Task: estimate the PET-MAD-S 1.6 (machine-learned potential) result for CaMg2ZnN (space group P4/mmm, tetragonal).
Answer: formation energy -0.48 eV/atom